Calculated properties

[G0W0@ωB97X-D3(BJ)//ωB97X-D3(BJ)] gaseous GaMe3(NMe3), name: trimethyl(trimethylamine)gallium (remark: not checked against measurements): binding energy of occupied level 14 (counted from the highest, with levels of like energy grouped) = 24.0 eV, binding energy of occupied level 15 (counted from the highest, with levels of like energy grouped) = 24.2 eV, binding energy of occupied level 16 (counted from the highest, with levels of like energy grouped) = 29.6 eV
[RPBE//rev-vdW-DF2] elementary step Hf(CH3)2* → Hf(CH3)* + CH3* on HfN(100) with mixed Hf/N termination: activation barrier from the adsorbed reactant = 1.32 eV
[RPBE//rev-vdW-DF2] CH2CHCH adsorbed on Si-terminated MnP-type RhSi(011) (axes b < a < c) precovered with 6.3 Cl per nm², cell cross-section 1.58 nm^2 (remark: the same calculation in rev-vdW-DF2 missed its lab check on clean surfaces): formation energy (against CH4(g) and H2(g)) = 4.61 eV, change in adsorption energy from the clean surface (positive if weaker) = 1.10 eV
[r²SCAN+rVV10] α-cristobalite SiO2(101) with 4.9 NH2 per nm², etch step (*O)3Si(NH2) + HF(g) → (*O)2SiF(NH2) + *OH (HF breaking the Si-O back bond, with a neighbouring group of the surface as the proton's relay), supercell cross-section 1.63 nm² (remark: this method missed its lab check on barriers; the surface is metastable, as it has a lower form): activation barrier (from the adsorbed state) = 1.37 eV, transition-state energy (relative to the separated reactants) = 0.62 eV, reverse barrier = 0.94 eV
[r²SCAN+rVV10//rev-vdW-DF2] the reaction Cu(P(CH3)3)(acac)(g) + 2 Al(CH3)3(g) → CuAl(s) + Al(acac)(CH3)2(g) + P(CH3)3(g) + 4 CH3(g), acac: acetylacetonate (remark: this method missed its lab check, putting depositions too far uphill): electronic reaction energy = 3.52 eV, reaction free energy with each gas at 1 bar (200 °C) = 1.44 eV, reaction free energy with each gas at 1 bar (300 °C) = 1.09 eV, reaction free energy with each gas at 1 bar (400 °C) = 0.73 eV
[transition-state theory with Eckart tunneling on PBE0-D3(BJ)//ωB97X-D3(BJ)] addition reaction MoO2Br2 + HCOOH → MoO(HCOO)(OH)Br2 in the gas phase (remark: not checked against measurements; may be far slower at low pressure): log10 of the rate constant in cm³ molecule⁻¹ s⁻¹ (100 °C, high-pressure limit) = -17.2, log10 of the rate constant in cm³ molecule⁻¹ s⁻¹ (200 °C, high-pressure limit) = -16.8, log10 of the rate constant in cm³ molecule⁻¹ s⁻¹ (300 °C, high-pressure limit) = -16.5, log10 of the rate constant in cm³ molecule⁻¹ s⁻¹ (400 °C, high-pressure limit) = -16.2
[RPBE//rev-vdW-DF2] SiH2Cl2* dissociation to SiH2Cl* + Cl* over I-precovered (5.9 nm⁻²), Si-terminated C54-TiSi2(111), cell cross-section 1.36 nm^2 (remark: the surface itself rearranges; the layer has a lower arrangement that the search missed; counts from the reactant's rearranged layer; the saddle is mainly another motion than the bond's breaking): reverse activation barrier from the separately adsorbed products = 0.77 eV
[harmonic transition-state theory on RPBE//rev-vdW-DF2] Mo(NH3)P* → Mo(NH3)* + P* on the Mo/N-terminated β-Mo2N(001) surface (remark: an earlier saddle may be higher; no saddle was found on the path): log10 of the forward rate constant in s⁻¹ (200 °C) = 9.1, log10 of the forward rate constant in s⁻¹ (300 °C) = 10.1, log10 of the forward rate constant in s⁻¹ (400 °C) = 10.8, log10 of the backward rate constant in s⁻¹ (300 °C, per site at unit coverages) = 10.8
[PBEsol ΔSCF on r²SCAN+rVV10 geometries] (0001) face of ruthenium with 25% of its hcp hollows filled by oxygen in a 2×2 superstructure, Cl atom (bonded to Ga; one of 2 alike) of intact adsorbed GaCl3, adsorbate coverage of 0.99 per nm² (remark: its lab check passed, but had no case like this; at best metastable, as a reacted form is lower): core-level Cl 2p3/2 binding energy (from the Fermi level, calibrated to one measured line) = 198.68 eV
[rev-vdW-DF2] an adlayer of atomic O on Al-terminated Ni2Al3(10-11), 1.21 nm² cell (remark: not checked against measurements; the surface itself rearranges; may be far too high, as forms that rebuild the surface were set aside): mean formation energy per adsorbate (13.2 per nm², against O2(g)) = -4.45 eV, mean formation energy per adsorbate (15.7 per nm², against O2(g)) = -4.30 eV
[HSE] ferroelectric lithium tantalate (R3c, #161), Fe_i (remark: a lower state may be missing; a charge may not be stable; the carriers may be the host's own; this method missed its lab check): highest stable charge = 6 e
[PBE0-D3(BJ)//ωB97X-D3(BJ)] exchange reaction RuHF4(g) + BH3(g) → RuH2F3(g) + BH2F(g) (remark: not checked against measurements; a species has a lower, rearranged form; a species is a high-lying doublet, not what would really form): reaction enthalpy at 298 K = -48.8 kJ/mol
[PBEsol on r²SCAN+rVV10 geometries] SrZrO3 perovskite (1 Zn_Zr + 1 O vacancy per 8 f.u.), lowest-energy config. found, stress = 0, SG P1, pseudocubic a ≤ b ≤ c (remark: not checked against measurements): mean Born effective charge of Zn along a = 1.54 e, mean Born effective charge of Zn along b = 2.83 e, mean Born effective charge of Zn along c = 2.85 e, mean Born effective charge of O along a = -2.62 e, mean Born effective charge of O along b = -2.72 e, mean Born effective charge of O along c = -2.73 e
[optB88-vdW//rev-vdW-DF2] surface reaction NH3* → NH2* + H* on CsCl-type RuSi (110), Ru/Si-terminated, carrying 10.3 Si per nm² beforehand, cell cross-section 0.97 nm^2 (remark: the same calculation in rev-vdW-DF2 missed its lab check on clean surfaces' barriers): activation barrier from the adsorbed reactant = 0.55 eV, reverse activation barrier from the separately adsorbed products = 0.77 eV, energy of the transition state relative to the gas-phase reactant = -0.27 eV, energy of the transition state less that on the clean surface, both relative to the gas = -0.67 eV
[DFT-LDA] P42/nmc tetragonal ZrO2 containing 3.12% strontium and 3.12% molybdenum on the metal sites, 0 GPa, Zr30SrMoO64 quasirandom supercell, single configuration (remark: the same calculation in r2SCAN+rVV10 missed its lab check): energy relative to the polar Pca21 phase = -10.4 meV per formula unit
[r²SCAN+rVV10//rev-vdW-DF2] reaction MoO2(acac)2* → MoO(acac)2* + O* on Mo(110) precovered with 9.1 NH per nm², 1.75 nm² cell, acac: acetylacetonate (remark: the same calculation in rev-vdW-DF2 missed its lab check on clean surfaces' barriers; the layer rearranges into a higher form than its reference, and a lower one may exist; the layer has a lower arrangement that the search missed; the barrier may be too high, as the path starts above the reactants' lowest state): activation barrier from the adsorbed reactant = 2.43 eV
[PBEsol (partly with r²SCAN force constants) + T-matrix] AlSb (F-43m), Ta on Al's site, neutral, 2 unpaired electrons (remark: not checked against measurements; leaves out scattering by the defect's spin or reorientation): lowest resonant phonon-scattering frequency (sharp or broad, from the scattering phase shifts) = 1.3 THz
[r²SCAN+rVV10] unpassivated W(110) surface, reaction AlHMe2 → AlMe2* + H* (dissociative adsorption), periodic surface cell, 1.13 nm² (remark: not checked against measurements): adsorption energy before reaction (negative if bound) = -3.10 eV, reaction energy (from the separated reactants to the product) = -3.19 eV, reaction energy (from the separated reactants to the product, at the best site found) = -3.26 eV
[LAK on r²SCAN geometries] gallium zinc oxide (amorphous, 1 Ga per 2 Zn), Ga atom (bonded to 4 O; 3.51 Å from the defect) at interstitial H (charge -1; as a hydroxyl; nearest metals Zn at 2.4 Å, Zn at 2.4 Å, Zn at 2.4 Å, Zn at 2.7 Å and Ga at 2.9 Å) (remark: such values missed their lab check; a learned potential made the glass; it may ionize in a larger cell; metals trap two of the electrons, and in HSE06 such forms are almost never as stable as charge +1; includes a lasting rearrangement of the glass): quadrupole coupling C_Q of ⁷¹Ga = 15.6 MHz
[HSE06 ΔSCF on r²SCAN+rVV10 geometries] aminated monoclinic HfO2(001), with 3.8 bridging NH2 and 3.8 bridging OH per nm², surface Hf atom (bonded to 6 O; 1.7 Å below the adsorbate-free surface's top heavy atom) beside intact adsorbed Cl2, coverage 0.95 per nm² (remark: its lab check passed, but had no case like this; the surface is metastable, as it has a lower form; at best metastable, as a reacted form is lower; a bond of the surface opens; less sure for a transition metal in a compound): core-level Hf 4f7/2 binding-energy shift (relative to the substrate's own line) = 0.10 eV
[RPBE at r²SCAN's lattice] alpha-calcium fluoride, F_i–H_i pair, charge 0, C3v symmetry, local vibrational mode: the 3rd highest of 4: harmonic wavenumber = 530 cm-1
[r²SCAN+rVV10 on rev-vdW-DF2 geometries] bare Pt(111), ordered monolayer of the carboxylic acid C13H23F3O2 (R-COOH → RCOO* + ½ H2, R = 12,12,12-trifluorododecyl) (remark: not checked against measurements; a small difference, which magnifies errors): reaction energy per added molecule (on going from 3.75 to 4.28 per nm², negative if favourable) = -1.6 eV, reaction energy per added molecule (on going from 4.28 to 5.00 per nm², negative if favourable) = -1.1 eV
[LDA on r²SCAN+rVV10 geometries] TiN/o-Hf0.5Zr0.5O2/TiN stack in short circuit ((001)-oriented Pca2_1 film, N-terminated (111) electrodes), NaCl-type TiN strained onto a cation-ordered film of 8 cation planes, sharp-interface monodomain model, polarization relative to the cubic CaF₂-type structure (remark: the same calculation in r2SCAN+rVV10 missed its lab check; an electrode reconstructed; includes any change in the interface's bonding): change in the electron barrier on polarization switching (pointing away from the electrode minus toward it) = -1.44 eV
[RPBE on r²SCAN geometries] nickel monosilicide (Pnma, #62), rhodium impurity atoms dissolved, element-rich limits at μi = μi(pure element) or where a vacancy formation energy reaches zero, other compounds neglected (remark: the same calculation in r2SCAN missed its lab check; may not be converged with the cell's size; this route is in doubt): equilibrium activation energy of diffusion by Si vacancies, from its most stable site (Ni-rich) = 2.44 eV, equilibrium activation energy of diffusion by Si vacancies, from its most stable site (Si-rich) = 5.22 eV
[r²SCAN-D4/SMD//B3LYP-D4] InCl2(H2O)-SbH2 + Br2 reaction in water (In–Sb bond oxidation, cluster model of InSb), 3 more waters included explicitly, 1 mol dm⁻³ etchant, oxidation proceeds stepwise (remark: this method missed its lab check; the vibrations don't confirm a saddle; includes the metal's uptake of water; the metal may hold too few waters): Gibbs energy of the second transition state relative to the separated reactants (In-Sb breaks, 25 °C) = -161.6 kJ/mol
[r²SCAN+rVV10] bare a-Al2O3 surface, C atom (in CH3; bonded to 3 H, and to Al of the surface) of reacted SiMe3(NMe2) (split into C4H12NSi (on Al and O) and CH3 (on Al)), adsorbate coverage of 0.90 per nm² (remark: one small patch, and a learned potential made the glass; other products may be lower): shortest bond length C-H = 1.09 Å, longest bond length C-H = 1.10 Å, bond length C-Al (to the surface) = 1.97 Å, height above the adsorbate-free surface's top heavy atom = 1.6 Å
[r²SCAN+rVV10] β-Si3N4(0001) with 6.0 NH2 and 6.0 NH per nm², reaction N-Ti(NMe2)3* + N2H4 → N-Ti(NMe2)2(NHNH2)* + HNMe2 (co-reactant's ligand exchange; following N-H* + Ti(NMe2)4 → N-Ti(NMe2)3* + HNMe2; the grafted Ti is bonded to one NH of the surface), 1.50 nm² cell: highest occupied level of the slab (before the step, relative to vacuum) = -4.21 eV, lowest unoccupied level of the slab (before the step, relative to vacuum) = -1.38 eV, change in the cell's outward dipole (at the transition state, from the surface before the step) = 0.09 e Å
[HSE] an O vacancy near the interface of SiO2 on the polar faces of 4H-SiC, 1.2 Å into the amorphous SiO2 from interface 2, the C face, (000-1), of 4H-SiC against SiO2, total charge 0, reaction: Si-Si + H2O → Si-OH + H-Si (remark: one path at one site in one model; not checked against measurements): energy of the initial state relative to the neutral site alone and H2O in the gas = -0.34 eV, energy of the final state relative to the neutral site alone and H2O in the gas = -2.54 eV
[DD-PBE0 on HSE06 geometries] hexagonal lanthana, Ni_La, charge 0, spin 3/2, about C3v symmetry, nucleus: La with 7 O at 2.34 to 2.74 Å, 3.34 Å from the atom with the most spin, mean of 3 alike: net spin on the atom (in its Voronoi cell) = -0.002 electrons
[r²SCAN+rVV10] fluorinated β-Ga2O3(010), with 11.6 F per nm², ligand transfer F* + AlCl(CH3)2 → Cl* + AlF(CH3)2, which hands Cl to a top Ga atom (originally bonded to 3 F and 2 O), 1.37 nm² cell (remark: not checked against measurements; the ligand ends on another atom; the surface is metastable, as it has a lower form): reaction energy (from the separated reactants to the separated products) = -0.54 eV, desorption energy of the gaseous product = 1.73 eV
[r²SCAN] GaAs (F-43m), Zn on Ga's site at the As core of the perfect 60° dislocation, Burgers vector 1/2⟨110⟩, line along ⟨110⟩, glide plane (111), core structure: glide set, with a 5/7 ring and a single period, one defect per 16.0 Å of line (remark: not checked against measurements; includes the potential of a charged line, which depends on the cell): transition level above the bulk valence band (+1/-1, at the core) = 0.37 eV
[ωB97M-V/SMD//B3LYP-D4 with no outer waters] aqueous [Sb(O2)(OH)5]²⁻, octahedral, singlet, ligand bound by 1 O; ligand, in any protonation state: peroxide: HOMO energy = -8.057 eV, LUMO energy (may be a diffuse state) = 0.575 eV, continuum solvation energy = -918.1 kJ/mol, dipole moment (about the center of mass) = 7.57 D